- Pd7GaGe2 (space group #139): r2SCAN unscreened plasma energy of the conduction electrons 4.52 eV, lowest principal unscreened plasma frequency 4.25 eV, quasi-static Q_LSPR (−ε_1/ε_2) at 633 nm 0.45, solar absorptance of an opaque sample 37 %, T_lum (film thickness 10 nm) 26 %, spectral extent of optical hyperbolicity 0.00 eV